t-ZrO2 (112) slab in vacuum (P42/nmc, 8 cation layers), indexed on a 3.6 × 3.6 × 5.2 Å cell, with 1 × (O replaced by NH) on each face per 37 Å² cell | r2SCAN+rVV10 (remark: not checked against measurements) | ΔE_bulk of the parent phase relative to the m-phase (P21/c): 60.9 meV per cation
t-Hf0.5Zr0.5O2 (001) slab in vacuum (P42/nmc, 6 cation layers), indexed on a 3.6 × 3.6 × 5.2 Å cell, Hf and Zr in alternate planes, with 1 H2O taken up on each face per 26 Å² cell | r2SCAN+rVV10 (remark: not checked against measurements) | ΔE_bulk of the parent phase relative to the m-phase (P21/c): 94.5 meV per cation
freestanding HfO2 membrane with (100) faces and 6 cation layers, derived from the cubic Fm-3m polymorph, bare, held to its symmetry | one-shot HSE06 on r2SCAN+rVV10 orbitals and geometries (remark: not checked against measurements) | ΔE_bulk of the parent phase relative to the m-phase (P21/c): 238.1 meV per cation